First-principles data

Task: estimate the r²SCAN result for an O atom (bonded to 2 In and 1 Ga at 1.94 to 2.13 Å) in a-In–Ga–Zn–O with cation ratio In:Ga:Zn = 4:1:1 (defect-free, quenched sample 5) (remark: such values missed their lab check; a learned potential made the glass).
Answer: C_Q (e²qQ/h) of ¹⁷O 5.85 MHz and electric field gradient asymmetry parameter 0.42